DFT results

Ga2In4Se5S in P3m1, #156, at 4 GPa / HSE06+D3 / change in volume -11.04 %
In3Te2 in R-3m, #166, at 2 GPa / DFT-r2SCAN / change in volume -5.033 %
AlGa7Te3Se5 in P3m1, #156, at 8 GPa / HSE06+D3 / change in volume -16.65 %
GaCu4Y5 in P4/mmm, #123, at 4 GPa / DFT-r2SCAN / change in volume -4.887 %
BiZrEr in P4/nmm, #129, at 4.5 GPa / DFT-PBEsol / change in volume -5.830 %
CuNi2Co7 in P3m1, #156, at 8 GPa / DFT-PBEsol / change in volume -3.179 %
Al5CoTi2 in P4/mmm, #123, at 1.5 GPa / DFT-PBEsol / change in volume -1.173 %
Ni8CuAu3 in P-6m2, at 1.5 GPa / DFT-PBEsol / change in volume -0.756 %
PbZrSn2O6 in P4mm, #99, at 2.5 GPa / DFT-HSE06 / change in volume -1.648 %
CuPt-ordered In2AsSb, at 4 GPa / DFT-r2SCAN / change in volume -6.688 %
Cr2Co3 in I4/mmm, at 5 GPa / DFT-PBEsol / change in volume -1.675 %
Ga2NiMgCa in P4/mmm, #123, at 3 GPa / DFT-r2SCAN / change in volume -4.093 %